Simulation summary

At the LDA level, Zn and Si co-doped wurtzite AlN (16.7% and 16.7% of cation sites, respectively) (stress-free, Al32Zn8Si8N48 SQS supercell, one configuration) (remark: the same calculation in r2SCAN+rVV10 missed its lab check) shows an electromechanical coupling kt² of 4.9 %. At the PBEsol level, wurtzite Zn0.67Mg0.33O with Se on 8.33% of the anion sites (stress-free, one quasi-random Zn32Mg16O44Se4 cell) (remark: not checked against measurements) shows an electromechanical coupling kt² of 10.0 %. At the HSE06 level, Hf-substituted wurtzite Al0.67Sc0.33N (cation-site fraction 12.5%) with compensating cation vacancies (cation-site fraction 4.17%) (stress-free, Al24Sc16Hf6N48 SQS supercell, one configuration) (remark: the same calculation in r2SCAN+rVV10 missed its lab check; functionals disagree widely) shows an electromechanical coupling kt² of 29.8 %. According to r²SCAN+rVV10, Mg and Si co-doped wurtzite AlN (8.33% and 8.33% of cation sites, respectively) ((0001) growth plane, +3% biaxial strain, disorder represented by a single quasi-random Al40Mg4Si4N48 supercell) (remark: this method missed its lab check) has an electromechanical coupling kt² of 16.1 %.